optB88-vdW predicts that the (010) surface of Li2O [Pnma] (7.7 Å film) has a surface formation energy of 1.03 J m-2.

vdW-DF3-opt1 gives In₂AlP₃ (110) [Cmc2₁] (slab thickness = 11.9 Å) an E_vac − E_CBM of 4.04 eV.

r²SCAN predicts that neutral antisite Zn on the Mg sublattice (site 2 of 2) in MgZnO₂ [Cmmm] (24-atom cell, chemical potentials of the pure elements) has a defect formation enthalpy ΔHf of 2.91 eV.

PET-MAD-S 1.6 (machine-learned potential) predicts that Zr₂TaGe₆ [C222] has an enthalpy of formation of -0.42 eV/atom.

HSE06 gives Mg₆Y₃ScCo₄ [Cm] (remark: doubtful: the reference from which the result counts may be unsound) a mixing energy relative to Mg₃Y₂Co₂ and Mg₃Sc₂Co₂ in the Cmmm structure of 9.333 meV atom⁻¹.

HSE06 gives ScNbSi (100) [P4/nmm] (slab thickness = 9.6 Å) a workfunction of 3.82 eV.

HSE06 predicts that a neutral K vacancy in K₂NiPbN₆O₁₂ [Fm3̄] (44-atom simulation cell) has a computed max. energy gap near EF of 2.870 eV, a computed highest occupied to lowest unoccupied eigenvalue gap of 0.000 eV, a total spin moment ms of the cell of 3 μB and a maximum spin magnetic moment on a single atom of 1.450 μB.

PBEsol+DMFT gives TaMn4Ga [F-43m] a maximum PM-phase persistent d-shell moment of 0.790 μB and a highest instantaneous on-site magnetic moment of the d electrons of 2.134 μB.

PBE0 predicts that a neutral Se-on-S antisite (site 3 of 3) in Pb8S7Se [Cmmm] (32-atom cell) has a computed max. energy gap near EF of 1.221 eV and a computed highest occupied to lowest unoccupied eigenvalue gap of 1.221 eV.

HSE06+D3(BJ) predicts that a nanosheet of Ta₂ReS₅Se [Cm] (1 monolayer) has a mean density of states in a window of roughly ±0.2 eV centred on EF of 0.321 states/eV per atom.

r²SCAN predicts that Ag₃Te (101̄0) [P6₃/mmc] (slab thickness = 10.7 Å) has an average nearest-neighbor distance of 2.836 Å, a slab thickness between the outermost nuclei of 9.204 Å and a minimum distance between any two atoms of 2.786 Å.

HISS gives SrCuPtGe₂ (100) [I4̄m2] (slab thickness = 10.7 Å) a computed VBM–CBM gap of 0.00 eV.